Compound & System & Method & Remark & Activation barrier from the adsorbed reactant [eV] \\
\hline
dissociation of adsorbed CH$_{3}$CHCH$_{2}$ into adsorbed CH$_{2}$CHCH$_{2}$ and H on CO-precovered Ir(211) (7.3 CO per nm²) & 1.09 nm² cell & RPBE//rev-vdW-DF2 & the layer rearranges into a higher form than its reference, and a lower one may exist; the layer has a lower arrangement that the search missed; the barrier may be too high, as the path starts above the reactants' lowest state & 0.59 \\
dissociation of adsorbed MoO$_{2}$Br$_{2}$ into adsorbed MoO$_{2}$Br and Br on CO-precovered Mo(110) (10.7 CO per nm²) & 1.12 nm² cell & RPBE//rev-vdW-DF2 & it may split as it lands; the saddle has no imaginary mode on a rigid slab; the reactant is unbound in this method, so this means little & 0.72 \\
the reaction Cu(cyclo[CH2CH2CHCHCH2CHCHCH])(hfac)* → Cu(hfac)* + cyclo[CH2CH2CHCHCH2CHCHCH]* on Al/Cu-terminated θ-CuAl2(101) & hfac: hexafluoroacetylacetonate & optB88-vdW//rev-vdW-DF2 & the same calculation in rev-vdW-DF2 missed its lab check; a bond is so stretched that an adsorbate may be little more than its pieces & 0.29 \\
the reaction SiHI* → SiI* + H* on Si/Ti-terminated Ti5Si3(0001) & - & optB88-vdW//rev-vdW-DF2 & the same calculation in rev-vdW-DF2 missed its lab check; the program warned about an electronic state & 0.91 \\